First-principles data

formula & case & functional & remark & result \\
\hline
a-InGaZnO$_4$ terminated by OH at an areal density of 6.9 nm⁻² & band of the Ga-O stretch of O bonded to Ga, Hf, In and Zn (mixed with the Zn-O stretch of O bonded to Ga, Hf, In and Zn; one mode per cell) at the reacting site after the step O-HfCl3* + H2O → O-HfCl2(OH)* + HCl (earlier: HfCl4 binds at O-H and loses Cl as HCl), lateral cell size 1.2 nm² & rev-vdW-DF2 & not checked against measurements; one small patch, and a learned potential made the glass; other bonds also changed, which the equation doesn't show; the product may have lower forms & per-cell infrared absorption intensity for light polarized normal to the surface 1.0 km/mol \\
fluorine-passivated α-Al$_2$O$_3$(0001) with 10.2 fluorine atoms per nm² & ligand transfer F* + GeCl4 → Cl* + GeFCl3, which hands Cl to a top Al atom (originally bonded to 2 O and 2 F), lateral cell area of 1.37 nm² & ωB97M-V//r²SCAN+rVV10 & not checked against measurements; the starting site has a lower form & energy of the deepest minimum found relative to the separated reactants -0.67 eV; reaction energy from the most strongly bound state found to the separated products 0.94 eV \\